{"compound": "diamond cubic Si", "space_group": "Fd-3m", "system": "lattice vacancy neighboring a substitutional antimony atom (VSi–SbSi), charge 0, spin 1/2, about Cs symmetry, nucleus: Sb with 3 Si at 2.57 to 2.59 Å, part of the defect, 3.58 Å from the atom with the most spin", "method": "PBEsol on HSE06 geometries", "remark": "the ground state is unsure", "¹²¹Sb quadrupolar coupling constant CQ [MHz]": 152, "net unpaired spin inside the atomic Voronoi polyhedron [electrons]": 0.022}